Computed values

crystal & symmetry & system & method & remark & result & lab value \\
\hline
Sr2SI2 & R-3m & - & r²SCAN+D3(BJ) & - & computed minimum vertical band gap 3.849 eV & - \\
Al6PAs2Sb3 & P1, #1 & on the lattice of Ga6PAs2Sb3 & DFT (PBEsol) & doubtful: it relaxed to a cell whose proportions differ from the given one's by over 8% & computed minimum vertical band gap 0.640 eV & - \\
CaAu2GeS2Se2 & C2, #5 & -2.4% biaxial strain in the (100) plane & HSE06+D3 & - & computed minimum vertical band gap 2.401 eV; hole eff. mass (directional harmonic avg.) 0.544 m_0; strain energy 4.743 meV atom⁻¹; average in-plane stress (tensile positive) -1.219 GPa & - \\
CuNb13O33 & C2/m, #12 & +1.5% biaxial strain in the (100) plane & hybrid DFT (HSE06) & - & computed minimum vertical band gap 2.434 eV; strain energy 5.617 meV atom⁻¹; average in-plane stress (tensile positive) 4.230 GPa & - \\
HgPbZn8Se6Te4 & C2, #5 & - & SOGGA & - & computed minimum vertical band gap 0.832 eV & - \\
K5AgO2Te & P4/mmm & - & hybrid DFT (HSE06) & - & computed minimum vertical band gap 2.808 eV & - \\
K2PdSe2 & Immm & - & hybrid DFT (HSE06) & - & computed minimum vertical band gap 2.350 eV & - \\
Cs2AuBi & Cmcm, #63 & +1.5% biaxial strain in the (100) plane & M11 & - & computed minimum vertical band gap 4.956 eV & - \\
MgBr2 & I-42d, #122 & - & DFT (r2SCAN) & - & computed minimum vertical band gap 5.021 eV & MgBr2 (P-3m1): band gap = 8.2 eV \\
MgTaRuIr & F-43m, #216 & - & DFT (r2SCAN) & doubtful: the gap is so narrow that the bands may be crossed or inverted & computed minimum vertical band gap 0.112 eV & - \\
In2Te3 & I41md, #109 & - & hybrid DFT (HSE06) & - & computed minimum vertical band gap 2.072 eV; hole eff. mass (directional harmonic avg.) 0.346 m_0 & In2Te3 (F-43m): smallest direct gap = 1.14 eV (298 K); In2Te3 (α, cubic, F-43m): hole mass = 1.1 m_e \\
In2Al3As3Sb2 & Imm2 & - & hybrid DFT (HSE06) & - & computed minimum vertical band gap 1.024 eV & - \\
In2ZrI6 & R-3, #148 & - & hybrid DFT (HSE06) & - & computed minimum vertical band gap 2.058 eV & - \\
Cd2Hg3S5 & R3m, #160 & -1.2% uniaxial strain along [1-100] & hybrid DFT (HSE06) & - & computed minimum vertical band gap 0.921 eV; strain energy 0.626 meV atom⁻¹; uniaxial stress (tension positive) -0.617 GPa & - \\
Ba3SrTaNbO9 & P3m1, #156 & +3% biaxial strain in the (0001) plane & evGW@r²SCAN & - & computed minimum vertical band gap 5.317 eV & - \\
H4GeNCl3 & R3, #146 & - & DFT (LDA) & - & computed minimum vertical band gap 2.075 eV & - \\
ilmenite CdSnO3 & R-3, #148 & +1.2% uniaxial strain along [1-100] & hybrid DFT (HSE06) & - & computed minimum vertical band gap 2.856 eV; strain energy 1.043 meV atom⁻¹; uniaxial stress (tension positive) 2.139 GPa & unstrained CdSnO3 (ilmenite, R-3): band gap = 3.07 eV \\
ReSTe & F-43m, #216 & +3% uniaxial strain along [110] & hybrid DFT (HSE06) & - & computed minimum vertical band gap 0.924 eV & - \\
CaC2 & P-1, #2 & - & WC & - & computed minimum vertical band gap 2.121 eV & - \\
C7H5Br2NO2 & P-1, #2 & -2% uniaxial strain along [001] & HSE06+D3(BJ) & - & computed minimum vertical band gap 3.746 eV; hole eff. mass (directional harmonic avg.) 2.532 m_0 & - \\
InAl3P3Sb & Pmm2, #25 & - & rSCAN & - & computed minimum vertical band gap 1.236 eV & - \\
C14H8O2 & P21/c & at 1 GPa & HSE06+D3 & - & computed minimum vertical band gap 3.416 eV & - \\
In2GaAl5N8 & Cm, #8 & - & hybrid DFT (HSE06) & - & computed minimum vertical band gap 3.274 eV & - \\
C4Cl4S3 & P-1 & - & DFT (LDA) & - & computed minimum vertical band gap 1.783 eV & - \\